1. interstitial H atom close to the interface of HfO₂/SiO₂ with Si₀.₇₅Ge₀.₂₅(001) pseudomorphically strained to Si, 0.6 Å into the Si0.75Ge0.25 from interface 1, the upper (001) face of Si0.75Ge0.25 against SiO2, bonded to 2 Si at charge +1, bonded to 1 Si at charge -1: HSE06 (remark: one site in one model; a metastable level; its rebonding leaves an atom further out short of a bond; this method missed its lab check) Fermi level position above the Si₀.₇₅Ge₀.₂₅ VBM where the stable charge state changes between 0 and -1 0.26 eV, CTL (0/-1) depth below the Si₀.₇₅Ge₀.₂₅ CBM 0.65 eV, 0/-1 trap level above the valence band edge of amorphous SiO₂ 4.48 eV, CTL (0/-1) depth below the a-SiO₂ CBM 2.99 eV, 0/-1 trap level above the valence band edge of amorphous HfO₂ 3.72 eV, CTL (0/-1) depth below the a-HfO₂ CBM 1.83 eV
2. silicon vacancy (V_Si) near the interface of SiO₂ with (001)-oriented Si₀.₇₅Ge₀.₂₅ coherently strained to silicon, 0.9 Å from interface 1 on the Si₀.₇₅Ge₀.₂₅ side: HISS (remark: one site in one model; the defect moves or rebonds away from this site; includes a wider rearrangement of the stack; the same calculation in HSE06 missed its lab check) Fermi level position above the Si₀.₇₅Ge₀.₂₅ VBM where the stable charge state changes between 0 and -1 0.80 eV
3. Si vacancy near the interface of pseudomorphic Si on Si₀.₇₅Ge₀.₂₅(001), 7.4 Å on the Si side of interface 1, site bonded to 4 Si atoms: HISS (remark: one site in one model; the same calculation in HSE06 missed its lab check) Fermi level position above the Si₀.₇₅Ge₀.₂₅ VBM where the stable charge state changes between +1 and 0 0.28 eV, Fermi level position above the Si₀.₇₅Ge₀.₂₅ VBM where the stable charge state changes between 0 and -1 0.68 eV